DFT results

[PBEsol] YSc6N7 in Immm, O substitutional on N (O_{N}) (site 4 of 4), 1 out of 14: electronic density of states near the Fermi level (within about 0.4 eV) = 0.082 states/eV per atom
[r2SCAN] Sc9Ga3O2 in P-3m1, Al substitutional on Ga (Al_{Ga}) (site 2 of 2), 1 out of 6: electronic density of states near the Fermi level (within about 0.4 eV) = 0.837 states/eV per atom